Compound & Space group & System & Functional & Result \\
\hline
In4BiSb3 & P-43m & +1.6% uniaxial strain along [001] & optB88-vdW & energy relative to the unstrained structure 0.775 meV/atom; tension-positive uniaxial stress 0.450 GPa \\
Mg4Sr & I4/m, No. 87 & - & AM05 & calculated band gap 0.0 eV \\
Zr3Ti3Te4 & Amm2 & +2% uniaxial strain along [100] & r2SCAN+D3(BJ) & largest Ti–ligand distance in the first coordination shell 3.641 Å; average strain perpendicular to the loading direction -0.314 % \\
CdZn2PbSe2Te2 & Cm, No. 8 & - & r²SCAN & hole effective mass (harmonic mean over directions) 0.648 m₀; G_VRH 11.29 GPa; polycrystalline Young's modulus (Hill) 30.23 GPa; Γ-point frequency of the computational cell's topmost phonon branch 222.9 cm⁻¹; polycrystalline Poisson's ratio ν (Hill average) 0.339; polycrystalline longitudinal elastic wave velocity vl 2.750 km s⁻¹ \\